DFT results

- CF3COOH adsorbed on H-terminated Si(100)-(2×1) with one H per dimer atom, adsorbed as the whole molecule, 0.85 per square nanometre: r2SCAN+rVV10 (remark: at best metastable, as a reacted form is lower in r2SCAN+rVV10) min. nonbonded d(H···H), adsorbate-surface 1.65 angstrom, largest Δd(C-O) on adsorption -0.012 angstrom, largest Δd(O-H) on adsorption 0.012 angstrom, largest Δd(C-F) on adsorption 0.005 angstrom